Simulation summary

Ti4Pt [R-3m] was studied in r2SCAN meta-GGA, where its density equals 7.991 g/cm³, its mean distance to the nearest neighbour equals 2.674 Å, its lattice constant a equals 4.476 Å, its lattice constant c equals 13.89 Å and its mean distance from the Ti site to its 14 nearest neighbours equals 2.934 Å.

Rb2Ra2O3 [C2/m] was studied in r²SCAN+D4, where its formation energy equals -1.9 eV/atom.

Y3O4Br [P4/mmm] was studied in optB86b-vdW, where its electron effective mass equals 0.42 m_e.

Within DFT (PBEsol), LiYPdGe [F-43m] is found to have a lowest optical phonon at the zone centre (negative if imaginary) of 137.4 cm⁻¹ and a birefringence (extraordinary less ordinary index) of 0.000.

Within r2SCAN meta-GGA, Ti2NbAl3 [Cmmm] is found to have a density of states within about 0.2 eV of the Fermi level of 0.613 states/eV per atom, a Drude plasma energy (mean over directions) of 4.851 eV and a resistivity times mean free path, ρλ (mean over directions) of 10.86 10⁻¹⁶ Ω m².

Within optB86b-vdW, Zn2Mg2SeTe3 [R3m] is found to have a formation energy of -0.7 eV/atom.

Within QSGW, NaBaSeF [P4/nmm] is found to have a theoretical smallest direct gap of 5.272 eV.

HfNiP [P-6m2] (+2.4% biaxial strain in the (0001) plane) was studied in PET-OMAD-S (machine-learned potential), where its lowest optical phonon at the zone centre (negative if imaginary) equals 127.7 cm⁻¹.